First-principles data

Within r²SCAN, an O atom (bonded to 1 In, 1 Ga and 1 Zn; 3.14 Å from the defect) at an O vacancy holding one H (charge -1; as H on metal; the missing O was bonded to 2 Ga and 1 Zn; nearest metals Ga at 1.6 Å, Zn at 1.7 Å, Ga at 2.1 Å, Ga at 3.1 Å and Zn at 3.5 Å) in amorphous InGaZnO4 (cooled at 3 K/ps) (remark: not checked against measurements; a learned potential made the glass; it may ionize in a larger cell; metals trap two of the electrons, and in HSE06 such forms are almost never as stable as charge +1; without the cell's charged background, about 0.2 eV higher per unit of positive charge; with the core hole its sign may differ) is found to have an initial-state O 1s core-level binding energy shift relative to the O average in the defect-free film of -0.68 eV and a ΔEB(O 1s, initial state) with respect to the same site in the defect-free cell of -0.32 eV.